{"compound": "indium zinc oxide (amorphous, 1 In per 3 Zn)", "system": "Zn atom (bonded to 4 O; 3.61 Å from the defect) at interstitial H (charge -1; as a hydroxyl; nearest metals Zn at 2.3 Å, Zn at 2.4 Å, Zn at 2.4 Å, In at 2.7 Å and Zn at 2.8 Å)", "method": "r2SCAN", "remark": "not checked against measurements; a learned potential made the glass; it may ionize in a larger cell; metals trap two of the electrons, and in HSE06 such forms are almost never as stable as charge +1; includes a lasting rearrangement of the glass; without the cell's charged background, about 0.2 eV higher per unit of positive charge; with the core hole its sign may differ", "initial-state Zn 1s binding energy relative to the average for zinc in the defect-free film [eV]": -0.11, "initial-state Zn 1s core-level binding energy shift relative to the same atom in the defect-free structure [eV]": -0.21}
{"compound": "the reaction Al(CH3)Cl* → AlCl* + CH3* on Al/Rh-terminated RhAl(110) precovered with 5.9 Al(CH3) per nm²", "system": "1.01 nm² cell", "method": "RPBE//rev-vdW-DF2", "remark": "this method puts whole depositions too far uphill; the layer rearranges into a higher form than its reference, and a lower one may exist", "reaction energy for separately adsorbed reactants and products [eV]": 1.32}
{"compound": "silicon (100)-(2×1) surface with one NH2 group and one hydrogen atom per dimer and the groups lined up on one side of the row", "system": "band of the antisymmetric C-H stretch of CH3 bonded to N (the lower in wavenumber of 2 such; 3 modes per cell) at the reacting site after the step N-H* + Hf(NEtMe)4 → N-Hf(NEtMe)3* + HNEtMe, 1.2 nm² cell", "method": "PBEsol", "remark": "the product may have lower forms", "average interatomic distance in the bonds that stretch [angstrom]": 1.112}
{"compound": "free-standing (011) slab of polar orthorhombic (Pca21) ZrO2 with 8 cation layers", "system": "polar axis c, with 1 × (Cl⁻ added on the positive face and H⁺ added on the negative face) per 38 Å² cell", "method": "r2SCAN on r2SCAN+rVV10 geometries", "remark": "not checked against measurements; the bare film is only metastable", "HCl uptake energy of the bare film, normalised to the number of charge pairs placed on its faces (negative if favourable) [eV]": -3.054}
{"compound": "sinoite (Si2N2O)", "system": "P_Si defect, net spin 1 μB at charge -2 and 0 μB at charge -3, in a metastable form at charge -2", "method": "DD-r2SCAN", "remark": "it has rearranged away from the named sites; one charge is never the lowest (negative U); such barriers missed their lab check, and real ones can be far lower", "classical activation energy for electron capture at charge -2, from the CC diagram [eV]": 0.02, "Marcus activation energy for electron capture by the defect in charge state -2 [eV]": 0.03}
{"compound": "Si dangling bond (three Si back bonds) near the interface of HfO2/SiO2/Si(001)", "system": "0.6 Å into the Si from interface 4, the lower (001) face of Si against SiO2, total charge 0, reaction: Si• + HF → Si-F + H", "method": "LC-ωPBE", "remark": "one path at one site in one model; not checked against measurements", "ΔE_rxn (separated reactants → separated products) [eV]": 0.44}
{"compound": "uncovered (0001) surface of the hexagonal phase of La2O3", "system": "ordered monolayer of the carboxylic acid C9H18O2 (R-COOH → RCOO* + H*, R = octyl, H* on a surface anion), 3.74 molecules per nm², 2 per cell", "method": "BEEF-vdW on rev-vdW-DF2 geometries", "remark": "this kind of calculation missed its lab check; such changes were mostly too negative; includes a rearrangement of the surface", "work function shift ΔΦ on coating (vacuum-level step, excluding band bending) [eV]": -0.84}
{"compound": "amorphous InGaZnO4 with 6.9 OH per nm²", "system": "N atom (in C4H12N2Zr; bonded to 2 C and Zr) of the adsorbed product of the step O-H* + O-Zr(NMe2)3* → (O)2Zr(NMe2)2* + HNMe2 (earlier: Zr(NMe2)4 binds at O-H and loses NMe2 as HNMe2), coverage 0.86 per nm²", "method": "r2SCAN ΔSCF on r2SCAN+rVV10 geometries", "remark": "its lab check passed, but had no case like this; one small patch, and a learned potential made the glass; the surface is metastable, as it has a lower form; the product may have lower forms", "binding energy Eb of the nitrogen 1s level with respect to the vacuum level of the surface without adsorbates (calibrated to one measured line) [eV]": 402.22}
{"compound": "diamond (C)", "system": "Ni_C defect, charge -1, spin 3/2, about Td symmetry, nucleus: Ni with 4 C at 1.77 Å, part of the defect and with the most spin", "method": "r2SCAN on HSE06 geometries", "remark": "not checked against measurements", "nuclear quadrupole coupling constant e²qQ/h of ⁶¹Ni [MHz]": 0.00}
{"compound": "ordered Hf0.5Zr0.5O2", "space_group": "Pc, No. 7", "system": "Ti_Hf-Ga_Hf complex, an ordered alloy, in its lowest form at each charge", "method": "DD-r2SCAN", "remark": "the pair may not be bound; not checked against measurements", "relaxation volume in charge state -2 with the Fermi level at the valence band maximum [Å³]": 0.1, "relaxation volume (charge state -2, electron reservoir at the CBM) [Å³]": -4.2}
{"compound": "glassy phosphosilicate network of composition Si32P4O74 with 0.125 P atoms per Si", "system": "reaction Si-O + CH3OH → Si-OCH3 + H-O of one molecule with one Si-O bond, at one 1.61 Å bond picked as typical, with the attacked Si bonded to 4 O, and the leaving O to 2 Si at an angle of 162° to the bond", "method": "transition-state theory on r2SCAN+rVV10", "remark": "not checked against measurements; the glass is a bond-switching model; may be several orders of magnitude too high; no tunnelling or back reaction", "base-10 logarithm of the unimolecular rate constant in s⁻¹ for reaction of the pre-reactive complex at 25 °C": -22.7, "log₁₀ of the pseudo-first-order rate constant per bond in s⁻¹, in equilibrium with gas at 1 bar and 25 °C": -22.9}
{"compound": "polar orthorhombic (Pca21) Hf0.5Zr0.5O2 with N on 3.12% of the anion sites and compensating vacancies on 1.56% of the O sites", "system": "(111) film at 0% biaxial strain, one quasi-random Hf16Zr16O61N2 cell, uniform polarization reversal through the tetragonal structure", "method": "r2SCAN+rVV10", "remark": "this method missed its lab check; real films switch at far lower fields", "intrinsic coercive field from the maximum slope of the switching path, forward [MV/cm]": 12.7, "Ec,int from the path's maximum slope, backward direction [MV/cm]": 9.6}
{"compound": "indium zinc oxide (amorphous, 2 In per 1 Zn)", "system": "O atom (bonded to 3 In and 1 Zn; 3.17 Å from the defect) at an O vacancy (charge 0; the missing O was bonded to 3 In and 1 Zn; nearest metals In at 1.7 Å, In at 2.2 Å, Zn at 2.3 Å, In at 2.7 Å and Zn at 3.4 Å)", "method": "LAK on r2SCAN geometries", "remark": "such values missed their lab check; a learned potential made the glass; it may ionize in a larger cell", "¹⁷O QCC (C_Q) [MHz]": -3.37}
{"compound": "the reaction Al(dmap)Cl2* → Al(dmap)Cl* + Cl* on Al/Cu-terminated θ-CuAl2(101)", "system": "dmap: 1-dimethylamino-2-propoxide", "method": "optB88-vdW//rev-vdW-DF2", "remark": "this method puts whole depositions too far uphill", "reaction energy for separately adsorbed reactants and products [eV]": -0.07}
{"compound": "rutile TiO2", "system": "F_O-Al_Ti complex, charge +1, spin 1/2, about C1 symmetry, nucleus: O with 3 Ti at 1.90 to 2.01 Å, 2.79 Å from the atom with the most spin, mean of 2 alike", "method": "DD-PBE0 on HSE06 geometries", "a_iso(¹⁷O) [MHz]": -4.13, "¹⁷O anisotropic hfi parameter (A∥ − a)/2 [MHz]": -4.48, "e²qQ/h for ¹⁷O [MHz]": 1.44, "∫(ρ↑ − ρ↓) dV over the atom's Voronoi cell [electrons]": 0.025}
{"compound": "hydroxylated α-cristobalite SiO2(101) (single silanols, 4.9 OH/nm²)", "system": "reaction O-SiH3* + MeNH2 → O-SiH2(NHMe)* + H2 (co-reactant's ligand exchange; following O-H* + SiH3(NiPr2) → O-SiH3* + HNiPr2; the grafted Si is bonded to one O of the surface), 1.63 nm² cell", "method": "r2SCAN+rVV10", "zero-point correction to the barrier height measured from the adsorbed reactants [eV]": -0.06, "ZPE contribution to the barrier height measured from the separated reactants [eV]": 0.02, "zero-point vibrational energy (ZPVE) correction to the adsorption energy prior to reaction [eV]": 0.08, "ΔZPVE from isolated reactants to isolated products [eV]": -0.18}
{"compound": "Ca-Hf co-doped wurtzite AlN with 16.7% Ca and 16.7% Hf on the cation sites", "system": "(0001) film at -1% biaxial strain, one quasi-random Al32Ca8Hf8N48 cell, uniform polarization reversal through the layered hexagonal structure", "method": "r2SCAN+rVV10", "remark": "this method missed its lab check; real films switch at far lower fields", "intrinsic coercive field from the maximum slope of the switching path, forward [MV/cm]": 31.6, "Ec,int from the path's maximum slope, backward direction [MV/cm]": 31.8}
{"compound": "bixbyite In2O3", "space_group": "Ia-3, No. 206", "system": "Ga_In-C_O complex, in its lowest form at each charge", "method": "HSE06", "remark": "not checked against measurements", "(+2/+3) level relative to the valence band maximum [eV]": 2.25, "dε(+3/+2)/dP, referenced to the VBM [meV/GPa]": -23, "d(EC − ET)/dp, +3/+2 level [meV/GPa]": 60}
{"compound": "m-HfO2", "system": "Nb_Hf-Lu_Hf complex, charge -1, spin 1/2, about C1 symmetry, nucleus: Hf with 7 O at 2.06 to 2.25 Å, 3.44 Å from the atom with the most spin", "method": "DD-PBE0 on HSE06 geometries", "remark": "hardly checked against measurements for such a metal; the isotropic part lacks core polarization", "¹⁷⁷Hf Fermi contact hyperfine interaction [MHz]": 7.83, "¹⁷⁷Hf anisotropic hyperfine parameter b (A∥ = a + 2b) [MHz]": -0.17}
{"compound": "indium gallium oxide (amorphous, 1 In per 5 Ga)", "system": "O atom (bonded to 1 In and 2 Ga; 3.43 Å from the defect) at an O vacancy with two H 4.2 and 7.2 Å away (charge +2; as one H on metal and a hydroxyl; the missing O was bonded to 3 Ga; the metals nearest to the vacant site are Ga at 1.9 Å, Ga at 2.2 Å, Ga at 2.3 Å, Ga at 3.0 Å and Ga at 3.0 Å)", "method": "HSE06 on r2SCAN geometries", "remark": "such values missed their lab check; a learned potential made the glass", "¹⁷O QCC (C_Q) [MHz]": 5.81}
{"compound": "(Al,V)-codoped HfO2 in the non-polar Pbcn phase, with Al on 6.25% and V on 6.25% of cation sites", "system": "stress-free, one quasi-random Hf28Al2V2O64 cell", "method": "r2SCAN+rVV10", "average AIM (Bader) charge of Al [e]": 2.60, "average AIM (Bader) charge of Hf [e]": 2.73, "average AIM (Bader) charge of V [e]": 2.39, "average AIM (Bader) charge of O [e]": -1.35}
{"compound": "an extra Ir atom in hydrogenated amorphous silicon, with 10% H", "system": "charge 0, mean over cells' lowest sites", "method": "DD-PBE0 on r2SCAN geometries", "remark": "not checked against measurements; a learned potential made the glass; an electronic state is unsure; the glass settled further in some cells", "solution energy relative to a free Ir atom [eV]": -8.09}
{"compound": "Cl/Si0.5Ge0.5(100)-(2×1) at a coverage of one Cl on each dimer atom", "system": "etch step H(g) → H (on the site's neighbour Si), with the surface's Ge-Si parted (the first reaction of H• near the Ge-Si back bond of (*Si)2(*SiCl)GeCl), near the site: one Si that starts bonded to Si at 2.34, Ge at 2.39, Ge at 2.40 and Ge at 2.40 Å, 1.22 nm² cell", "method": "r2SCAN+rVV10", "remark": "not checked against measurements; one random arrangement of the alloy", "adsorption energy E_ads before reaction (negative = exothermic) [eV]": -0.07, "product energy relative to the separated reactants [eV]": -1.20}
{"compound": "antipolar Pbca phase of Hf0.5Zr0.5O2 with Lu substituted on 6.25% of the cation sites and 1.56% of the O sites vacant for charge compensation", "system": "clamped to the polar phase's (111) plane at 0% biaxial strain, in its own lowest orientation, one quasi-random Hf15Zr15Lu2O63 cell", "method": "r2SCAN+rVV10", "average AIM (Bader) charge of Lu [e]": 2.21, "average AIM (Bader) charge of Hf [e]": 2.73, "average AIM (Bader) charge of Zr [e]": 2.69, "average AIM (Bader) charge of O [e]": -1.36}
{"compound": "orthorhombic TiSi", "space_group": "Pnma, No. 62", "system": "Cu dissolved, rich limits set by the pure elements or spontaneous vacancies, ignoring other compounds", "method": "r2SCAN", "remark": "not checked against measurements", "Q_int (equilibrium, Ti-rich, from the most stable site) [eV]": 5.10, "Q_int (equilibrium, Si-rich, from the most stable site) [eV]": 3.49}
{"compound": "AlN", "system": "Y_Al-Si_Al complex, charge 0, spin 1/2, about C1 symmetry, nucleus: N with 1 Si at 1.82 Å and 3 Al at 1.90 to 1.93 Å, 1.82 Å from the atom with the most spin", "method": "r2SCAN on HSE06 geometries", "¹⁴N quadrupole coupling constant e²qQ/h [MHz]": 1.04, "∫(ρ↑ − ρ↓) dV over the atom's Voronoi cell [electrons]": 0.062}
{"compound": "cubic Ru", "space_group": "Fm-3m, No. 225", "system": "in shear on (111) along [-1-12], other stresses relaxed", "method": "r2SCAN", "frequency of the softest non-translational phonon mode in a small supercell under 7% shear strain (negative values denote imaginary modes) [THz]": 2.67}
{"compound": "WF6/β-Si3N4(0001) with 6.0 nm⁻² Si–H and 6.0 nm⁻² NH", "system": "coverage 0.67 per nm², intact", "method": "rev-vdW-DF2//r2SCAN+rVV10", "remark": "not checked against measurements; the gap nearly closes, so it's sensitive to the cell and method", "adsorption energy (negative if bound) [eV]": -0.27}
{"compound": "4H-SiC", "system": "Ir_i defect, 4H polytype, charge +2, spin 1/2, about Cs symmetry, nucleus: Si with 4 C at 1.76 to 2.04 Å and 1 Ir at 2.18 Å, 2.18 Å from the atom with the most spin", "method": "DD-PBE0 on HSE06 geometries", "remark": "this charge is never the stable one; sensitive to the k-mesh; the isotropic part lacks core polarization", "isotropic hyperfine interaction with the ²⁹Si nucleus [MHz]": -5.35, "²⁹Si dipolar hyperfine coupling T (A∥ = a_iso + 2T) [MHz]": -6.83}
{"compound": "Dy2O3", "space_group": "Ia-3", "system": "interstitial Pt", "method": "HSE06", "remark": "a further charge may be stable; a lower state may be missing; this method missed its lab check", "maximum stable charge state [e]": 4, "lowest stable defect charge state [e]": -2}
{"compound": "amorphous In-Zn oxide (In:Zn = 1:2)", "system": "O atom (neighbours Zn at 2.04 Å (which has 4 O), In at 2.11 Å (5 O), In at 2.19 Å (5 O), In at 2.33 Å (6 O)), defect-free, quenched sample 2, 1 eV broadening, energy scale calibrated to ZnO's measured peak", "method": "LAK with a full core hole on r2SCAN geometries", "remark": "not checked against measurements; a learned potential made the glass", "O K-edge absorption cross section at the 1st of 2 peaks [Mb]": 0.99, "O K-edge XAS peak cross-section (peak 2 of 2) [Mb]": 0.72}
{"compound": "BN", "space_group": "F-43m", "system": "recoiling N atom, bonded to 4 B, 184-atom cell at 0 K, kicked along [1 0.08 0.09], 55° from pointing at a bonded neighbour, on a line that passes 0.5 Å from the N atom 3.6 Å ahead, one trajectory after a recoil of 29.7 eV", "method": "PBEsol on r2SCAN geometries", "remark": "not checked against measurements", "trajectory's peak potential energy above that of the defect-free crystal [eV]": 24.67}